crystal, symmetry, case, functional, remark, lattice thermal conductivity at 300 K with defect scattering from the mass difference only [W/(m K)]
3C-SiC, F-43m, "P at the Si position (P_Si), charge +1, no free-carrier scattering, 1e20 defects/cm³", PBEsol (partly with r²SCAN force constants) + T-matrix and Boltzmann transport, the same calculation in r2SCAN missed its lab check on dopants that give free carriers, 477